First-principles data

When hexagonal iron germanide (Fe$_3$Ge) (#194) is calculated with r2SCAN meta-GGA, the crystallographic density D$_x$ is 8.12 g/cm3, the signed distance to the hull of all other phases (positive above) is 11 meV atom⁻¹, the crystal binding energy relative to isolated atoms is 4.53 eV per atom and the electronic density of states at the Fermi level N(E$_F$) is 0.39 per eV per atom.
When orthorhombic sodium tantalum oxide (NaTa$_3$O$_6$) (#71) is calculated with r2SCANh, the net magnetization is 0.00 μB/atom.
When trigonal barium magnesium iron oxide (BaMgFe$_4$O$_8$) (#162) is calculated with HSE06 hybrid DFT, the enthalpy of formation is -2.10 eV per atom.
We ran r2SCAN meta-GGA on rhombohedral copper silicide (Cu$_2$Si$_5$) (#166) (spin polarisation off) and found that its enthalpy of formation is 0.03 eV per atom.